Calculations on substitutional Mg at the Σ5(210)[001] symmetric tilt grain boundary in fcc Cu (30-site bicrystal (narrowest width 3.6 Å, GBs 12 Å apart) with one Mg per 0.14 nm² of GB, stretched normal to the GB plane at 0 K with the lateral cell vectors frozen) with PBEsol (remark: not checked against measurements) yield a segregation-induced change in ideal GB tensile strength relative to the clean GB of -37.3 %.